crystal	symmetry	system	functional	electronic density of states near the Fermi level (within about 0.4 eV) [states/eV per atom]
Cu$_2$ZnO$_4$	R3m	Au dopant on a Zn site (6-fold site), substituted fraction x = 1/4	SOGGA	0.862